First-principles data

MgNiN (magnesium nickel nitride) (P4/mmm), (110)-oriented surface, 8.8 Å thick
functional: DFT (PBEsol)
average nearest-neighbor distance: 1.905 angstrom
distance between the top and bottom atomic planes of the slab: 6.795 angstrom
shortest interatomic distance: 1.770 angstrom

Be2Pr2GeO7 (P-421m), (100) surface, 3.8 Å film
functional: DFT (PBEsol)
remark: not the ground state
average nearest-neighbor distance: 1.696 angstrom
distance between the top and bottom atomic planes of the slab: 2.547 angstrom
shortest interatomic distance: 1.522 angstrom

NbPt2Pd6 intermetallic (C2/m), (001)-oriented surface, 5.9 Å thick
functional: DFT (r2SCAN)
average nearest-neighbor distance: 2.711 angstrom
distance between the top and bottom atomic planes of the slab: 3.840 angstrom
shortest interatomic distance: 2.707 angstrom

FrLi2As (francium lithium arsenide), (010)-oriented slab, roughly 14 angstroms thick, using the ordered phase's crystallographic axes, outermost lithium atoms replaced by silver
functional: DFT (PBEsol)
average nearest-neighbor distance: 2.768 angstrom
distance between the outermost atomic planes: 12.53 angstrom
minimum distance d_min from a substitution site to any atom in the rest of the slab: 2.482 angstrom

Mg5Pt3 intermetallic (I4/mcm), (101)-oriented surface, 11.7 Å thick
functional: DFT (r2SCAN)
average nearest-neighbor distance: 2.645 angstrom
distance between the top and bottom atomic planes of the slab: 10.96 angstrom
shortest interatomic distance: 2.557 angstrom

Y4Ag2InGa intermetallic (R-3m), (11-20)-oriented surface, 7.7 Å thick
functional: DFT (r2SCAN)
average nearest-neighbor distance: 3.047 angstrom
distance between the top and bottom atomic planes of the slab: 5.623 angstrom
shortest interatomic distance: 2.931 angstrom

SrMg2PtSi (strontium magnesium platinum silicide) (I4mm), (100)-oriented surface, 6.6 Å thick
functional: DFT (r2SCAN)
average nearest-neighbor distance: 2.644 angstrom
distance between the top and bottom atomic planes of the slab: 4.784 angstrom
shortest interatomic distance: 2.316 angstrom

CoPt2Ni4, (100) film, about 8 Å thick (on the ordered crystal's own axes), with Pd for the outermost Pt
functional: DFT (PBEsol)
average nearest-neighbor distance: 2.456 angstrom
distance between the outermost atomic planes: 7.707 angstrom
minimum distance d_min from a substitution site to any atom in the rest of the slab: 2.466 angstrom